gaseous LaBr⁺, doublet, cation of: lanthanum monobromide
functional: ωB97X-D3(BJ)
interatomic distance d(La-Br): 2.618 angstrom